Computed values

Experiment gives WS2 (P63/mmc) a band gap of 1.3 eV (2H, bulk). When 2H-WS2 [P63/mmc] is calculated with PBE0-1/3, the calculated widest band gap in the vicinity of the Fermi level is 2.682 eV and the calculated E_LUMO − E_HOMO is 2.682 eV.

When a neutral Mg-on-Cd antisite (next to 4 Te) in Mg2Cd2SeTe3 [C2] (32-atom cell) is calculated with DSH, the calculated widest band gap in the vicinity of the Fermi level is 2.537 eV and the calculated E_LUMO − E_HOMO is 2.537 eV.